Formula & Case & Theory & Remark & Result \\
\hline
clean TiN(100) & reaction [C6H5N]H* + Y(MeCp)3 → [C6H5N]Y(MeCp)2* + MeCpH (Y(MeCp)3 = tris(methylcyclopentadienyl)yttrium) at a full inhibitor layer of aniline (bound by aniline → C6H6N* + ½ H2; 4.5 per nm²), less one molecule per cell,, supercell area of 1.78 nm² & optB88-vdW//r2SCAN+rVV10 & not checked against measurements; from a constrained structure, not a true saddle & E$_{TS}$ − E(separated reactants) 2.75 eV; activation energy E$_a$ referenced to the adsorbed state 3.78 eV \\
clean Cu(111) & reaction [C6H6N]* + TiBr4 → Br* + [C6H6N]TiBr3 at a full inhibitor layer of aniline (bound by aniline → C6H6N* + ½ H2; 5.4 per nm²), 1.48 nm² periodic slab, gas held at 10 Pa & transition-state theory on optB88-vdW//r2SCAN+rVV10 & not checked against measurements; a lower path may exist; from a constrained structure, not a true saddle; the final products' energy is unknown; with estimated vibrations & log10 of the net turnover frequency in s⁻¹ at 250 °C, neglecting competing reactions -54.4; log10 of the net turnover frequency in s⁻¹ at 400 °C, neglecting competing reactions -42.3; log10 of the net turnover frequency in s⁻¹ at 550 °C, neglecting competing reactions -34.6 \\